zinc-blende InP (F-43m), vacancy of In, charge -2, spin 1/2, about C3v symmetry, nucleus: P with 3 In at 2.56 Å, with the most spin | PBEsol on HSE06 geometries (remark: the isotropic part lacks core polarization; in a test radical the isotropic part was over 25% off the all-electron value) | isotropic ³¹P hyperfine coupling constant: 253 MHz | axial hyperfine parameter b of phosphorus-31 (with A∥ = a + 2b): 179 MHz
zinc-blende GaP (F-43m), interstitial Ga, charge +2, spin 1/2, about Td symmetry, nucleus: P with 4 Ga at 2.33 to 2.37 Å, 4.57 Å from the atom with the most spin, mean of 12 alike | DD-PBE0 on HSE06 geometries (remark: the isotropic part lacks core polarization) | isotropic ³¹P hyperfine coupling constant: 10.2 MHz | axial hyperfine parameter b of phosphorus-31 (with A∥ = a + 2b): 2.17 MHz